| formula | space group | system | functional | remark | substitutional energy [eV] |
|---|---|---|---|---|---|
| La<sub>2</sub>SiO<sub>5</sub> | #14 | Ti<sub>La</sub> (8-fold site), 1 in every 8 substituted | r2SCAN+D3(BJ)-ATM | doubtful: it includes the strain energy of another functional's geometry | 3.9 |
| HgZn<sub>5</sub>Se<sub>6</sub> | #1 | Al<sub>Zn</sub> (site 1 of 5), 1 in every 20 substituted | HSE | doubtful: it includes the strain energy of another functional's geometry | 1.1 |